PBE+D3(BJ) run on SnSSe [Cm] finished: minimum first-shell distance around Sn = 2.571 angstrom, distance from Sn to its farthest first-shell neighbor = 2.732 angstrom
GGA-PBEsol run on Cu2SnS3 [Cc] finished: minimum first-shell distance around Sn = 2.414 angstrom, distance from Sn to its farthest first-shell neighbor = 2.518 angstrom
GGA-PBE run on Sn2GeSi3N8 [Pm] finished: minimum first-shell distance around Sn = 1.999 angstrom, distance from Sn to its farthest first-shell neighbor = 2.088 angstrom
r²SCAN run on SnGe10Si [Pm] finished: minimum first-shell distance around Sn = 2.567 angstrom, distance from Sn to its farthest first-shell neighbor = 2.617 angstrom
GGA-PBE run on copper cobalt tin selenide [C2] finished: minimum first-shell distance around Sn = 2.635 angstrom, distance from Sn to its farthest first-shell neighbor = 2.639 angstrom
GGA-PBEsol run on Ag4PdNiSn2 [Pm] finished: minimum first-shell distance around Sn = 2.743 angstrom, distance from Sn to its farthest first-shell neighbor = 3.044 angstrom
GGA-PBEsol run on SnCdAu3 [P3m1], +2.4% shear strain between [11-20] and [0001] (remark: doubtful) finished: minimum first-shell distance around Sn = 2.760 angstrom, distance from Sn to its farthest first-shell neighbor = 3.355 angstrom
GGA-PBEsol run on AuCu3Sn4 [C2/m] finished: minimum first-shell distance around Sn = 2.650 angstrom, distance from Sn to its farthest first-shell neighbor = 2.794 angstrom
GGA-PBEsol run on GeSi3C3Sn [C2] finished: minimum first-shell distance around Sn = 2.187 angstrom, distance from Sn to its farthest first-shell neighbor = 2.485 angstrom
GGA-PBEsol run on Cd3SnSe2Te2 [C2/m] finished: minimum first-shell distance around Sn = 2.945 angstrom, distance from Sn to its farthest first-shell neighbor = 3.062 angstrom
r²SCAN run on Sn4CuAu3 [P2/m] finished: minimum first-shell distance around Sn = 2.754 angstrom, distance from Sn to its farthest first-shell neighbor = 2.970 angstrom
r²SCAN run on ordered Sn0.25Ge0.375Si0.375 [Pm] finished: minimum first-shell distance around Sn = 2.540 angstrom, distance from Sn to its farthest first-shell neighbor = 2.636 angstrom
r²SCAN run on Sn3SeTe2 [C2/m] finished: minimum first-shell distance around Sn = 3.028 angstrom, distance from Sn to its farthest first-shell neighbor = 3.209 angstrom
r²SCAN run on Sn2Zn3Ag3 [Pm], -0.5% biaxial strain in the (010) plane (remark: doubtful: the cell may not be fully relaxed) finished: minimum first-shell distance around Sn = 2.875 angstrom, distance from Sn to its farthest first-shell neighbor = 3.268 angstrom